Calculated properties

[RPBE on rescaled rev-vdW-DF2 geometries] interstitial P in the subsurface of Si-terminated TaSi₂(10-12), 1.0 phosphorus atoms per nm², in the most stable of the sites lying up to 2.15 Å under the surface (remark: the same calculation in rev-vdW-DF2 missed its lab check on pure metals; a host atom moved far off its site; metastable, as a structure with a displaced host atom lies over 1 eV lower): absorption energy (P taken from gaseous PH3 minus 3/2 H2, negative if exothermic) = 2.93 eV, energy relative to P on the surface = 4.01 eV
[rev-vdW-DF2] F at a subsurface interstitial site of Ru(10-10), 1.4 fluorine atoms per nm², in the most stable of the sites lying up to 2.15 Å under the surface (remark: this method missed its lab check on pure metals; a host atom moved far off its site): absorption energy (F taken from gaseous HF minus ½ H2, negative if exothermic) = 4.33 eV, energy relative to F on the surface = 5.02 eV
[RPBE on rescaled rev-vdW-DF2 geometries] subsurface interstitial H under the Si-terminated C49-TiSi2(021) surface, axes a < c < b, 1.2 H atoms/nm², most stable site up to 2.37 Å deep (remark: the same calculation in rev-vdW-DF2 missed its lab check on pure metals; the real surface would probably be partly covered by its own adatoms): absorption energy (H taken from gaseous ½ H2, negative if exothermic) = 0.69 eV, energy relative to H on the surface = 0.93 eV
[BEEF-vdW on rescaled rev-vdW-DF2 geometries] subsurface interstitial F under the Si-terminated hexagonal MoSi₂(10-11) surface, F: 1.4 at./nm², strongest-binding site 2.15–4.3 Å deep (remark: the same calculation in rev-vdW-DF2 missed its lab check on pure metals; metastable, as a structure with a displaced host atom lies lower): absorption energy (F taken from gaseous HF minus ½ H2, negative if exothermic) = 3.73 eV, energy relative to F on the surface = 4.95 eV